Computed values

Si-precovered Mo(110) (10.7 Si per nm²) with adsorbed MoF₅, cell cross-section 1.12 nm^2 / r2SCAN+rVV10//rev-vdW-DF2 (remark: the same calculation in rev-vdW-DF2 missed its lab check on clean surfaces; a ligand has nearly left the adsorbed molecule) / adsorption energy E_ads (negative = bound): -3.18 eV
3C-CSi in No. 216, boron–hydrogen defect pair (B_C–Hᵢ), 3C polytype, charge +1, spin 1/2, about C2v symmetry, nucleus: Si with 1 H at 1.72 Å, 3 C at 1.84 to 1.89 Å and 1 B at 2.03 Å, 2.03 Å from the atom with the most spin, mean of 2 alike / r2SCAN on HSE06 geometries (remark: probably depends on the cell's size; the isotropic part lacks core polarization) / A_iso(²⁹Si): 11.1 MHz / ²⁹Si dipolar hyperfine coupling T (A∥ = a_iso + 2T): -0.42 MHz
amorphous InGaZnO_x (In/Ga/Zn molar ratio 2/1/3), H on metal at an O vacancy holding two H (charge +2) / HSE06 on r2SCAN geometries (remark: such values missed their lab check, which had only other elements; a learned potential made the glass; some sites include a lasting rearrangement of the glass) / magnitude of the ²H NQCC C_Q, 7-site average: 0.054 MHz / smallest absolute ²H quadrupole coupling constant C_Q among 7 sites: 0.029 MHz / max. absolute ²H QCC (C_Q, 7 sites): 0.068 MHz / 1σ variation over 7 sites in the unsigned ²H NMR quadrupolar coupling C_Q: 0.013 MHz
Ti(C₆H₆)₂ adsorbed on a silicon-terminated C54 TiSi₂(111) surface already carrying 1.7 C₆H₆ per square nanometer, cell cross-section 1.82 nm^2 / rev-vdW-DF2 (remark: this method missed its lab check on clean surfaces; it binds differently on the clean surface) / weakening of adsorption relative to the clean surface (positive if weaker): -0.20 eV
MgAl2O4 spinel in Fd-3m, interstitial Ti / HSE06 (remark: a lower state may be missing; this method missed its lab check on levels) / ZPL energy for hole capture by the +2 charge state: 4.19 eV / dFC (hole capture, initial charge state +2): 1.39 eV / mean phonon energy ħω for hole capture at q = +2: 86 meV / lower-bound Huang-Rhys factor for capture of a hole by the defect with charge +2: 16.1 / classical activation barrier to radiationless hole capture at a centre of charge +2: 1.41 eV / emission peak energy for radiative hole capture in charge state +2: 2.80 eV
amorphous indium-zinc oxide (5:1 In:Zn), O atom (bonded to 3 In; 3.63 Å from the defect) at an O vacancy holding two H (charge +2; as one H on metal and a hydroxyl; the missing O was bonded to 2 In and 1 Zn; nearest metals Zn at 1.9 Å, In at 2.3 Å, In at 2.5 Å, Zn at 2.7 Å and In at 3.4 Å) / r2SCAN (remark: such values missed their lab check; a learned potential made the glass) / ¹⁷O C_Q: 2.54 MHz / electric-field-gradient (EFG) asymmetry η: 0.32
amorphous indium-gallium oxide (1:5 In:Ga), Ga atom (bonded to 5 O; 3.55 Å from the defect) at an O vacancy with one H 2.8 Å away (charge -1; as H on metal; the missing O was bonded to 3 Ga; the metals nearest to the vacant site are Ga at 1.5 Å, Ga at 1.7 Å, Ga at 2.2 Å, Ga at 3.2 Å and Ga at 3.3 Å) / HSE06 on r2SCAN geometries (remark: such values missed their lab check; a learned potential made the glass; metals trap two of the electrons, and in HSE06 such forms are almost never as stable as charge +1; the sign means little, as η is near 1) / ⁷¹Ga NMR quadrupolar coupling parameter C_Q: -9.9 MHz
cleavage of the Ge–O bond by HF in water for the Ge(OH)₃-OSiH₃ cluster model of oxidized SiGe, 6 additional explicit water molecules, 1 M etchant, associative mechanism / B3LYP-D4/C-PCM (remark: this method missed its lab check) / free-energy increase ΔG at 25 °C between the two states identified by ωB97M-V as setting the barrier: 31.9 kJ/mol
Ni2Al3 in P-3m1, Sn migration by the vacancy mechanism, on Al's site, paired with a vacancy of Al, rich limits set by the pure elements or spontaneous vacancies, ignoring other compounds / PBEsol on r2SCAN geometries (remark: the same calculation in r2SCAN missed its lab check; an upper bound; diffusion in real samples may be far faster) / activation energy for diffusion including vacancy formation in the nickel-rich limit: 2.62 eV / activation energy for diffusion including vacancy formation in the aluminum-rich limit: 3.66 eV
amorphous Si2N2O with 1.7 NH2, 3.4 OH and 3.4 NH per nm², C atom (bonded to 3 H and Al; one of 2 alike) of intact adsorbed AlMe2Cl, coverage 0.85 per nm² / r2SCAN on r2SCAN+rVV10 geometries (remark: one small patch, and a learned potential made the glass; the surface is metastable, as it has a lower form) / initial-state Bader charge of C (no core hole): -0.69 e / Q_Bader of C (final state, incl. core-hole charge): -1.34 e / gain in QTAIM electron population of the adsorbate due to the core hole (exaggerates the charge transfer): 0.08 / CLS_max − CLS_min for C 1s over like atoms (initial state): 0.25 eV
intermediate of the gas-phase oxidative addition TaHCp2 + SiH4 → TaH2(SiH3)Cp2, spin triplet, original bonds retained alongside the new ones / ωB97X-D3(BJ) / interatomic distance R(Si-H) for the bond cleaved during the reaction: 1.77 Å / Si-H Mayer bond order (bond broken by the reaction): 0.39 / separation of the tantalum and silicon atoms between which the reaction forms a bond: 2.63 Å / Mayer bond order of the Ta–Si bond formed in the reaction: 0.63 / separation of the tantalum and hydrogen atoms between which the reaction forms a bond: 1.81 Å / Mayer bond order of the Ta–H bond formed in the reaction: 0.58
(42-61) twin boundary of TaN in its WC-type structure / r2SCAN (remark: not checked against measurements) / grain boundary formation energy: 2.992 J/m^2 / grain-boundary free volume per unit area: 0.43 Å